Simulation summary

α-cristobalite SiO₂(101) at a coverage of 4.9 Cl nm⁻², reaction Cl* + SiMe3(NMe2) → NMe2* + SiMe3Cl (SiMe3(NMe2) = (dimethylamino)trimethylsilane), surface cell area 1.63 nm², p = 10 Pa | transition-state theory on rev-vdW-DF2//r2SCAN+rVV10 (remark: this method missed its lab check on sticking probabilities) | Arrhenius activation energy of the reaction from the adsorbed state (250 °C): 1.67 eV | log10 of the rate constant of the reaction from the adsorbed state in s⁻¹ (250 °C): -6.9 | log10 of the reverse rate constant in s⁻¹ (250 °C): -8.0 | log10 of the reaction probability per collision (250 °C): -20.8